DFT results

Sn at the Σ17 (530)[001] STGB in bcc Mo (A = 0.87 nm² per solute) was studied in r2SCAN (remark: not checked against measurements), where its segregation energy to the free surface, referenced to a substitutional solute in bulk Mo, without solute migration to another surface site after cleavage (negative favours segregation) equals -2.22 eV.